TiNbSi4C6 in Pmm2 was studied in MACE-MPA-0 (machine-learned potential), where its E_f equals -0.15 eV/atom.
Fe2AlSi (iron aluminum silicide) in Fm-3m, no. 225 was studied in r²SCAN, where its average DOS within approximately ±0.4 eV of the Fermi level equals 0.782 states/eV per atom and its highest phonon frequency at q = 0 for the cell used in the calculation equals 415.6 1/cm.
Within EAM (force field), MgZr4Cu in P4/mmm is found to have a bulk modulus K of 97 GPa.
Within r²SCAN, Ca3SbBr3 in Pm-3m, no. 221 is found to have an average electron effective mass of 0.42 m_e.
the Ag-Cu compound Ag5Cu in P4/mmm, no. 123 was studied in r²SCAN, where its unit cell dimension a equals 2.865 angstrom, its cell parameter along the c axis equals 11.92 angstrom, its mass density equals 10.23 g/cm³ and its average distance from each atom to its closest neighbor equals 2.776 angstrom.
Within SevenNet-0 (machine-learned potential), BaNaAuF6 (barium sodium gold fluoride) in C2, no. 5 (remark: without LO-TO splitting) is found to have a maximum zone-center phonon frequency (no LO-TO splitting) of 581 1/cm.
Within PET-OMat-S (machine-learned potential), the Ca-Ag-In compound Ca2AgIn in P4/mmm, no. 123 is found to have an E_f of -0.39 eV/atom.
Within r²SCAN, Ca2Rh3Pt2B4 in Fmmm is found to have a volume of 14.0 Å^3/atom.
YMoN3 (yttrium molybdenum nitride) in Ama2, no. 40 was studied in r²SCAN (remark: without LO-TO splitting), where its maximum zone-center phonon frequency (no LO-TO splitting) equals 930 1/cm.
Within HSE, AgBSe2 in I-42d, no. 122 (remark: doubtful: it includes the strain energy of another functional's geometry) is found to have an E_f of -0.16 eV/atom.
Within r²SCAN, Mg2STe in R-3m, no. 166 is found to have a lowest ω_opt(Γ) (< 0 if imaginary) of 66.16 1/cm.
the Ba-Mg-In compound BaMgIn3 in I-4m2, no. 119 (+1% biaxial strain in the (001) plane, other dimensions held) was studied in LDA (VWN), where its average DOS within approximately ±0.2 eV of the Fermi level equals 0.358 states/eV per atom.
Within GGA-PBEsol, W3Te4 in P63/m (-3% uniaxial strain along [1-100]) is found to have a volume of 23.0 Å^3/atom.
Within r²SCAN, Sc2Co3Ga in R-3m (at 2.5 GPa) (remark: without LO-TO splitting) is found to have a maximum zone-center phonon frequency (no LO-TO splitting) of 353 1/cm.
Sn3Pb3S2Se4 in P-3m1, no. 164 was studied in r²SCAN, where its lowest ω_opt(Γ) (< 0 if imaginary) equals -38.76 1/cm.
the Rh-Ga compound Rh7Ga in Fm-3m, no. 225 (+2.4% uniaxial strain along [001], other dimensions held) was studied in r²SCAN, where its average DOS within approximately ±0.2 eV of the Fermi level equals 1.051 states/eV per atom, its strain energy per atom equals 9.320 meV atom⁻¹ and its axial stress under uniaxial loading (tensile positive) equals 8.700 GPa.